Q: What does DFT (r2SCAN) give for Ti6O (P-31m) (r2SCAN structure)?
A: The product ρλ of resistivity and mean free path (constant mean free path, along a) is 25.3 ×10⁻¹⁶ Ω m², the product ρλ of resistivity and mean free path (constant mean free path, along c) is 12.4 ×10⁻¹⁶ Ω m² and the product ρλ of resistivity and mean free path (constant mean free path, from the conductivity's mean over directions) is 18.8 ×10⁻¹⁶ Ω m².

Task: estimate the PBEsol on rescaled r2SCAN geometries result for a freestanding (110) thin film (t = 1.05 nm) of RhAl (Pm-3m) (5 atomic layers thick, top surface covered by an ordered hydrogen overlayer at 8 atoms nm⁻²).
Answer: density of states at the Fermi level (per atom of the conductor) 0.286 states/(eV atom)

Task: estimate the r2SCAN+rVV10 result for the etch step (*O)3Si(OCH3) + HF(g) + H2O(g) → (*O)2SiF(OCH3) + *OH + H2O(g) (HF breaking the Si-O back bond, with H2O as the proton's relay) on α-cristobalite SiO2(101) surface with 4.9 single silanols/nm² (1.63 nm² slab model) (remark: this method missed its lab check on barriers).
Answer: activation barrier (from the adsorbed state) 1.07 eV and transition-state energy (relative to the separated reactants) -0.35 eV

Task: estimate the DFT (PBEsol) result for (Li, P)-codoped w-GaN with Li on 8.33% and P on 8.33% of cation sites (fully relaxed, single Ga40Li4P4N48 SQS) (remark: not checked against measurements).
Answer: lattice constant a 3.164 Å and lattice constant c 5.164 Å

Task: estimate the optB88-vdW//rev-vdW-DF2 result for the reaction 4 CoAl(s) + CoH(PF3)4(g) → 4 AlF3(s) + Co2P(s) + 3 CoP(s) + 1/2 H2(g) (remark: this method missed its lab check, putting depositions too far uphill).
Answer: electronic reaction energy -20.88 eV, reaction free energy with each gas at 1 bar (200 °C) -19.64 eV, reaction free energy with each gas at 1 bar (300 °C) -19.37 eV and reaction free energy with each gas at 1 bar (400 °C) -19.11 eV

Task: estimate the DD-r2SCAN result for an interstitial Rh atom in alpha-Al2O3 (net magnetization 2 μB (q = +1), 1 μB (q = 0)) (remark: such values missed their lab check).
Answer: vertical emission energy if radiative (electron capture at charge +1) 1.15 eV, vertical photoionization energy (electron release from charge 0) 5.62 eV, vertical emission energy if radiative (hole capture at charge 0) 4.53 eV and vertical photoionization energy (hole release from charge +1) 9.00 eV

Task: estimate the optB88-vdW//rev-vdW-DF2 result for the dissociation step AlH2(N(CH3)3)(ad) → AlH2(ad) + N(CH3)3(ad) on the Ru(0001) slab (remark: the same calculation in rev-vdW-DF2 missed its lab check).
Answer: activation barrier from the adsorbed reactant 1.25 eV

Task: estimate the PBEsol on rescaled r2SCAN geometries result for a freestanding (001) thin film (t = 1.83 nm) of TiAl (P4/mmm) (indices of the four-atom cell, 9 atomic layers, both faces Al-terminated, 300 K, current along [100]) (remark: not checked against measurements).
Answer: ballistic conductance per width (Fermi level shifted by -0.2 eV) 17.6 G₀/nm, ballistic conductance per width (Fermi level shifted by -0.1 eV) 17.9 G₀/nm, ballistic conductance per width (Fermi level shifted by +0.1 eV) 13.9 G₀/nm and ballistic conductance per width (Fermi level shifted by +0.2 eV) 12.3 G₀/nm

Task: estimate the RPBE on rescaled r2SCAN geometries result for the V_Si–N complex in Ni3Si (Pm-3m) (N with 1 Si and 4 Ni neighbors, including Si vacancy formation, chemical potentials from gaseous N2 for N and the pure element for Si) (remark: not checked against measurements).
Answer: solution energy (without zero-point energy) 4.56 eV and solution energy (with zero-point energy from r2SCAN) 4.60 eV

Q: What does r2SCAN+rVV10 give for a zero-bias MIM junction of FE Hf0.5Zr0.5O2(111) (Pca2_1) with Ru(0001) on both sides (6 cation planes thick, ordered alloy, hcp Ru strained to fit the film, abrupt single-domain model, polarization counted from cubic fluorite, polarized from bottom to top, with one O vacancy just above cation plane 1 from the bottom (by its place in the cubic fluorite), on a site that is fourfold in the bulk, one per 45 Å², neutral cell, planes counted from the interface that the polarization points away from) (remark: not checked against measurements)?
A: The mean cation Bader charge in cation plane 1 is 2.49 e, the mean cation Bader charge in cation plane 2 is 2.66 e, the mean cation Bader charge in cation plane 3 is 2.67 e, the mean cation Bader charge in cation plane 4 is 2.67 e, the mean cation Bader charge in cation plane 5 is 2.67 e and the mean cation Bader charge in cation plane 6 is 2.51 e.

Q: What does PBEsol on HSE06 geometries give for C on O's site in monoclinic ZrO2 (P21/c) (charge +2, spin 1, on the O site with 3 Zr at a mean 2.09 Å, about C1 symmetry, nucleus: C with 1 O at 1.32 Å and 3 Zr at 2.37 to 2.44 Å, part of the defect and with the most spin) (remark: this charge is never the stable one; the ground state is unsure)?
A: The isotropic ¹³C hyperfine coupling a is 57.8 MHz, the axial ¹³C hyperfine coupling b (A∥ = a + 2b) is -27.4 MHz and the net spin on the atom (in its Voronoi cell) is 1.098 electrons.

Task: estimate the ωB97M-V/SMD//B3LYP-D4 with no outer waters and a literature proton hydration energy result for the aqueous equilibrium CH3N5 ⇌ CH2N5⁻ + H⁺ (ligand, in any protonation state: 5-aminotetrazolate) (remark: this method missed its lab check; the method's mean absolute error on like measurements is 3.0 log units).
Answer: pKa at 25 °C 7.3 and standard Gibbs energy of reaction at 25 °C 41.5 kJ/mol